DFT results

RPBE predicts that the Co-doped Σ3 (112)[1-10] symmetric tilt grain boundary of fcc Cu (solute coverage 1.6 atoms/nm²) (remark: the same calculation in r2SCAN missed its lab check; the solute's site lies off the boundary plane) has a segregation energy from its most stable site in bulk Cu (negative if bound) (most stable site) of 0.04 eV. DFT-r2SCAN predicts that interfacial diffusion of Au at the Cu(111)/TaN(0001) coincidence interface with N-terminated WC-type TaN (periodic interface cell with 4:3 surface cells, 30° between the lattices, TaN strain -0.6% × -0.6%) (remark: this method missed its lab check; an idealized interface) has a segregation energy from its most stable site in bulk Cu (negative if bound) of -0.02 eV.